Crystal & Symmetry & Functional & Result \\
\hline
Mn$_{9}$Co$_{16}$Si$_{7}$ & Fm$\bar{3}$m & r2SCAN & largest local moment 3.26 μB; spontaneous magnetization 1.43 T; abs(P(E$_{F}$)) 100 %; energy of the lowest non-ferromagnetic order relative to the ferromagnetic state 49 meV per magnetic atom \\
YCoTiI7 & C2 & r²SCAN+U+rVV10 & computed lowest direct bandgap 1.18 eV \\
FeO2 & C2/m & r²SCAN+U+rVV10 & ΔE$_{f}$ -1.1 eV/atom \\
NaAlSi5 & Cmc21 & LAK & V/N 20 Å³/atom \\
Ti$_{3}$MoAl$_{2}$ & P$\bar{3}$m1 & r2SCAN & crystal density 5.10 g/cm^3; signed distance to the hull of all other phases (positive above) -30 meV per atom; cohesive energy (E$_{coh}$) 4.90 eV/atom; density of states at the Fermi level 0.34 per eV per atom \\
Fe$_{6}$Ta$_{4}$O$_{19}$ & P$\bar{3}$1m & HSE06 & largest local moment 3.85 μB; spontaneous magnetization 0.00 T; energy of the lowest non-ferromagnetic order relative to the ferromagnetic state -208 meV per magnetic atom \\
LiTh3SbO5 & P4/nmm & r2SCAN & V/N 17 Å³/atom \\
CsK2LiGe4 & Pnma & r2SCAN & computed band gap 1.6 eV \\
ZrMo2O6 & Pbcn & r2SCAN & crystal density 6.10 g/cm^3; signed distance to the hull of all other phases (positive above) 46 meV per atom; cohesive energy (E$_{coh}$) 6.39 eV/atom; density of states at the Fermi level 0.15 per eV per atom \\
BaSrYBiO$_{6}$ & P4$_{2}$/n & r2SCAN & net magnetization 0.0 μ_B/atom \\
InGaGe$_{2}$Te (105) & Imma & r²SCAN+rVV10 & work function 4.5 eV \\
Li3PdTe2 & Immm & r2SCAN & compression modulus 36 GPa \\